Simulation summary

Task: estimate the WC result for Mn₂CdO₄ in Fddd, #70.
Answer: maximum spin magnetic moment on a single atom 3.600 Bohr magnetons

Q: What does r²SCAN+rVV10 give for ZnFeTe₂ in P4̄m2, #115 (+3.6% [110] uniaxial strain) (remark: doubtful: the cells may be in different spin or electronic states, so their differences needn't come from the stated change)?
A: The maximum spin magnetic moment on a single atom is 3.135 Bohr magnetons.

Task: estimate the PBE+U result for Eu3SrF4Br4 in P4mm.
Answer: maximum spin magnetic moment on a single atom 6.740 Bohr magnetons

Q: What does LAK give for Ni₃MnF₈ in P2/m, #10?
A: The maximum spin magnetic moment on a single atom is 4.572 Bohr magnetons.